Calculated properties

According to transition-state theory on HSE06-D3(BJ)//r2SCAN+rVV10, the etch step (*O)2SiF2 + CHF3(g) → (*O)SiF3 + *OCHF2 (CHF3 breaking the Si-O back bond) on (0001) face of alpha-quartz SiO2 bearing 9.7 fluorine atoms per square nanometer (supercell cross-section 1.44 nm²) (remark: r2SCAN+rVV10 missed its lab check on barriers) has a log10 of the reaction rate per free site in s⁻¹ from the gas phase at 1 Torr and 25 °C of -52.5, a log10 of the reaction rate per free site in s⁻¹ from the gas phase at 1 Torr and 250 °C of -29.6, a log10 of the reaction rate per free site in s⁻¹ from the gas phase at 1 Torr and 600 °C of -17.2 and a log₁₀ of the surface reaction rate constant k (s⁻¹) from the adsorbed state at 25 °C of -43.7. At the r²SCAN level, an O atom (bonded to 2 Ga and 1 Zn at 1.83 to 1.99 Å) (the lower in coupling of 2 such) in reduced-density amorphous InGaZnO4 (ρ = 4.75 g cm⁻³) (quenched, defect-free, sample ID 4) (remark: such values missed their lab check; a learned potential made the glass; the sign means little, as η is near 1) shows a ¹⁷O quadrupole coupling C_Q (eQV_zz/h) of 4.11 MHz and a η (EFG) of 0.98.